First-principles data

| Crystal | Space group | Theory | Remark | Result |
|---|---|---|---|---|
| BaIn₂As₂O₇ | R32 | r²SCAN | - | splitting of the top two valence bands 0.00 eV |
| HfTi₂C₃ | Immm | r²SCAN | - | Drude plasma energy ħΩ_p 3.64 eV; rms band velocity at the Fermi level 6.52 ×10⁵ m/s; ρλ 25.4 ×10⁻¹⁶ Ω m²; min. plasma freq. 3.62 eV; highest plasma frequency ω_p in any direction 3.66 eV; resistivity–mean free path product along the best axis 24.9 ×10⁻¹⁶ Ω m² |
| Y₄SbTe₃ | I4/mmm | r2SCAN+rVV10 | - | D(E_F) 0.49 per eV per atom |
| WPt₉In₂ | P4/mmm | r²SCAN | metallic, and in good metals electrons carry most of the heat | B/G ratio 2.84; longitudinal speed of sound 4.28 km/s; transverse sound velocity 2.09 km/s; average sound speed v_avg 2.35 km/s; Debye temperature 278 K; glass limit of κ_lat 0.75 W/mK |